r2SCAN predicts that Y3BeCrS7 (P63, no. 173) has a bulk over shear modulus of 1.42, a longitudinal sound speed of 5.47 km/s, a transverse sound speed of 3.30 km/s, a mean sound speed of 3.65 km/s, a Debye temperature of 400 K and a minimum lattice thermal conductivity of 0.91 W/(m K).
r2SCAN+rVV10 gives C10H7Cu3I2N2S (C2/m) a nearest neighbours (Cu–I) of 2.56 Å.
r2SCAN predicts that AuZnIn4 (P4/mmm, no. 123) has an elastic constant (C11) of 86.4 GPa, an elastic constant (C12) of 41.9 GPa, an elastic constant (C13) of 46.2 GPa, an elastic constant (C33) of 80.9 GPa, an elastic constant (C44) of 23.0 GPa and an elastic constant (C66) of 17.4 GPa.
r2SCAN predicts that Gd4C2Br3 (Pnma, no. 62) has an electrons per atom (filled shells, Gd 5d) of 1.9, a band centre from the Fermi level (filled shells, Gd 5d) of -3.26 eV, an electrons per atom (filled shells, Gd 4f) of 7.0, a band centre from the Fermi level (filled shells, Gd 4f) of -5.35 eV, an electrons per atom (filled shells, C 2p) of 3.3 and a band centre from the Fermi level (filled shells, C 2p) of -2.03 eV.
r2SCAN+rVV10 predicts that KLiRuBr6 (P312) has a hole mass (in the ab plane) of 4.5 m_e and a hole mass (along c) of 5.2 m_e.
r2SCAN+U predicts that Ba4CoTa10O30 (Imm2, no. 44) has a magnetisation of 0.058 T.
r2SCAN gives CaPd5Bi2 (I4/mmm, no. 139) a mean Bader basin volume (Ca) of 12.4 Å³, a mean Bader basin volume (Pd) of 19.6 Å³ and a mean Bader basin volume (Bi) of 21.8 Å³.
r2SCAN gives MoFeP2 (P63/mmc, no. 194) a mean spins with what they induce (Fe) of 1.69 μB.
r2SCAN+rVV10 gives NbNi2Se3 (P21/m, no. 11) a field gradient Vzz (Nb) of -4.86 ×10²¹ V/m², a field gradient's asymmetry (Nb) of 0.22, a quadrupole coupling size (Nb) of 37.6 MHz and a highest NQR line (Nb) of 6.24 MHz.
r2SCAN gives Rh5Ir2Pt (I4/mmm) a volume of 14.0 Å³/atom.
r2SCAN predicts that Y5Rh2Au2 (Cmce, no. 64) has a width of hyperbolic range of 0.00 eV and a mean interband ε2 from 800 to 2500 nm of 38.
r2SCAN+U+rVV10 gives TlMn2Br6 (P-31m, no. 162) a distance to the next valence band of its spin of 0.18 eV.
r2SCAN gives SrMg2ZnSn (I4mm, no. 107) an interband ε2 (0.5 eV) of 22, an interband ε2 (0.75 eV) of 12, an interband ε2 (1 eV) of 9.2, an interband ε2 (1.25 eV) of 14, an interband ε2 (1.5 eV) of 22 and an interband ε2 (2 eV) of 23.
r2SCAN+U predicts that Rb4VF6 (R-3c, no. 167) has a volume of 19.2 Å³/atom.
r2SCAN predicts that ZrCoRhIn (F-43m) has a colour CIELAB (L*) of 75, a colour CIELAB (a*) of -4, a colour CIELAB (b*) of 1 and a colour CIELAB (C*) of 4.
r2SCAN predicts that Pd2Ag6Au3 (P-1, no. 2) has a mean Bader charge (Pd) of -0.10 e, a mean Bader charge (Ag) of 0.15 e and a mean Bader charge (Au) of -0.24 e.
r2SCAN+U predicts that NaCeCu2Cl8 (P-1) has a mean Bader basin volume (Na) of 9.6 Å³, a mean Bader basin volume (Ce) of 17.9 Å³, a mean Bader basin volume (Cu) of 13.9 Å³ and a mean Bader basin volume (Cl) of 32.9 Å³.
r2SCAN gives Y2Zr3Si4 (P21/c) an elastic constant (C44) of 74.4 GPa, an elastic constant (C55) of 71.1 GPa, an elastic constant (C66) of 93.6 GPa, an elastic constant (C15) of 2.5 GPa, an elastic constant (C25) of -0.1 GPa and an elastic constant (C35) of -14.6 GPa.
r2SCAN gives RhGeS (P21, no. 4) a volume of 16.4 Å³/atom.
r2SCAN shifted to the HSE06 gap gives SnB2S4 (P21/c) a calculated onset above band gap of 0.37 eV, an onset of direct absorption at 10 per μm of 3.11 eV, a direct absorption at 589 nm of 0.00 per μm and an efficiency of an ideal solar cell 0.5 μm thick by direct absorption of 6.6 %.
HSE06 gives K2U3Te4O18 (P-1, no. 2) a calculated band gap of 3.63 eV.
r2SCAN gives TaPt5 (C2/m) a nearest neighbours (Ta–Pt) of 2.73 Å and a nearest neighbours (Pt–Pt) of 2.75 Å.
r2SCAN predicts that CoZnSb (Pnma) has a plasma frequency of 2.79 eV, a rms Fermi velocity of 2.90 ×10⁵ m/s, a resistivity times mean free path of 20.1 ×10⁻¹⁶ Ω m², a lowest plasma frequency of 1.66 eV, a highest plasma frequency of 3.27 eV and a resistivity times mean free path along best axis of 15.5 ×10⁻¹⁶ Ω m².
r2SCAN predicts that KBaNpO4 (I4mm) has a magnetisation of 0.18 T.